Simulation summary

Within DD-RSH-CAM, C_Si in beta-silicon nitride is found to have a d_NN(C–N) at q = +2 of 1.34 angstrom, a C displacement from the ideal lattice site, charge state +2 of 0.47 angstrom, a d_NN(C–N) at q = +1 of 1.50 angstrom, a C displacement from the ideal lattice site, charge state +1 of 0.12 angstrom, a d_NN(C–N) at q = -1 of 1.44 angstrom and a C displacement from the ideal lattice site, charge state -1 of 0.50 angstrom.